First-principles data

[LDA] Ag1 Al2 Mn1 (space group P4/mmm), (110) slab, 3.9 Å film (remark: doubtful): electronic density of states near the Fermi level (within about 0.2 eV) = 0.617 states/eV per atom
[PBEsol] Ni2SnSb, (010) film, about 10 Å thick (on the ordered crystal's own axes), with Au for the outermost Sn: electronic density of states near the Fermi level (within about 0.2 eV) = 0.610 states/eV per atom
[r2SCAN+SOC] CaRhN (space group P4/mmm): electronic density of states near the Fermi level (within about 0.2 eV) = 0.396 states/eV per atom, average vF = 6.887 10⁵ m/s
[HSE06] Au4 Pd3 Y1 (space group Immm), (100) slab, 5.9 Å film: electronic density of states near the Fermi level (within about 0.2 eV) = 0.334 states/eV per atom